Calculated properties

With G0W0 from r2SCAN, we obtain for KRhO2 (R-3m) a smallest vertical quasi-particle gap at the G₀W₀ level with an r²SCAN reference of 3.22 eV and an energy of the minimum direct gap above Eg in r²SCAN-based G₀W₀ of 0.23 eV.
With G0W0 from r2SCAN, we obtain for CaSnS2 (P4/nmm) (start: r²SCAN) a smallest vertical quasi-particle gap at the G₀W₀ level with an r²SCAN reference of 0.85 eV and an energy of the minimum direct gap above Eg in r²SCAN-based G₀W₀ of 0.00 eV.
Calculations on CsK2Sb (Fm-3m) (start: r²SCAN) with G0W0 from r2SCAN yield a smallest vertical quasi-particle gap at the G₀W₀ level with an r²SCAN reference of 2.23 eV and an energy of the minimum direct gap above Eg in r²SCAN-based G₀W₀ of 0.00 eV. Measurements on it find a band gap of 1.0 eV (cubic, p-type photocathode).
With G0W0 from r2SCAN, we obtain for Ca2Si (Fm-3m) (start: r²SCAN) a smallest vertical quasi-particle gap at the G₀W₀ level with an r²SCAN reference of 1.34 eV and an energy of the minimum direct gap above Eg in r²SCAN-based G₀W₀ of 0.07 eV. In experiments on Ca2Si (Pnma), the band gap is 0.9 eV (298 K).
Calculations on monoclinic InSe (start: r²SCAN) with G0W0 from r2SCAN yield a smallest vertical quasi-particle gap at the G₀W₀ level with an r²SCAN reference of 2.05 eV and an energy of the minimum direct gap above Eg in r²SCAN-based G₀W₀ of 0.33 eV. In experiments on InSe (hexagonal layered), the smallest direct gap is 1.4 eV.
Calculations on RhBO3 (C2/c) with G0W0 from r2SCAN yield a smallest vertical quasi-particle gap at the G₀W₀ level with an r²SCAN reference of 2.57 eV and an energy of the minimum direct gap above Eg in r²SCAN-based G₀W₀ of 0.04 eV.
Calculations on NaCaSb (Pnma) with G0W0 from r2SCAN yield a smallest vertical quasi-particle gap at the G₀W₀ level with an r²SCAN reference of 2.28 eV and an energy of the minimum direct gap above Eg in r²SCAN-based G₀W₀ of 0.04 eV.
With G0W0 from r2SCAN, we obtain for rutile ZnF2 (P42/mnm) a smallest vertical quasi-particle gap at the G₀W₀ level with an r²SCAN reference of 7.96 eV and an energy of the minimum direct gap above Eg in r²SCAN-based G₀W₀ of 0.00 eV. As measured, it has a band gap of 7.0 eV.
Calculations on CsNbF6 (R-3) with G0W0 from r2SCAN yield a smallest vertical quasi-particle gap at the G₀W₀ level with an r²SCAN reference of 10.01 eV and an energy of the minimum direct gap above Eg in r²SCAN-based G₀W₀ of 0.02 eV.
With G0W0 from r2SCAN, we obtain for Ca3GeS4 (R3m) (start: r²SCAN) a smallest vertical quasi-particle gap at the G₀W₀ level with an r²SCAN reference of 2.03 eV and an energy of the minimum direct gap above Eg in r²SCAN-based G₀W₀ of 0.00 eV.
Calculations on half-Heusler TiPtGe (F-43m) with G0W0 from r2SCAN yield a smallest vertical quasi-particle gap at the G₀W₀ level with an r²SCAN reference of 2.06 eV and an energy of the minimum direct gap above Eg in r²SCAN-based G₀W₀ of 0.86 eV.
Calculations on NaBe4P3 (P4/mmm) (start: r²SCAN) with G0W0 from r2SCAN yield a smallest vertical quasi-particle gap at the G₀W₀ level with an r²SCAN reference of 1.97 eV and an energy of the minimum direct gap above Eg in r²SCAN-based G₀W₀ of 0.55 eV.